Computed values

KAl2NbO6 (R3) / LDA (remark: doubtful: it includes the strain energy of another functional's geometry) / formation energy: -2.95 eV per atom
MoTiSiC3 (P3m1) / RPA@PBEsol (remark: doubtful: it includes the strain energy of another functional's geometry) / formation energy: 0.16 eV per atom
LuZr2N3 (I4/mmm) / r2SCAN / formation energy: -2.00 eV per atom
Ti2Ir3Al (P4/mmm) / AM05 / formation energy: -0.90 eV per atom